DFT results

* the gas-phase dissociative ionization e⁻ + RhCl2 → RhCl⁺ + Cl + 2 e⁻: PBE0-D3(BJ)//ωB97X-D3(BJ) (remark: not checked against measurements) thermochemical threshold energy at 0 K 12.13 eV